DFT results

## orthorhombic GeSi2 (Fmmm), V_{Ge}[0] (next to 2 Ge and 2 Si), calculated in a cell of 60 atoms
DFT-PBEsol results
average outward movement of the atoms coordinating the defect site: -0.334 angstrom
maximum host-atom displacement: 0.541 angstrom

## tetragonal intermetallic Mg3ScNi4 (P4/mmm), V_{Mg}[0] (next to 5 Mg, 8 Ni and 1 Sc), calculated in a cell of 32 atoms
DFT-r2SCAN results
average outward movement of the atoms coordinating the defect site: -0.099 angstrom
maximum host-atom displacement: 0.239 angstrom

## tetragonal hafnium ruthenium iron carbide (HfRu2FeC) (P4/mmm), V_{Fe}[0], calculated in a cell of 30 atoms
DFT-r2SCAN results
average outward movement of the atoms coordinating the defect site: -0.171 angstrom
maximum host-atom displacement: 0.200 angstrom

## TaNbO5 (Pm), neutral O vacancy (next to 2 Nb), 28-atom cell
DFT-PBEsol results
average outward movement of the atoms coordinating the defect site: 0.092 angstrom
maximum host-atom displacement: 0.244 angstrom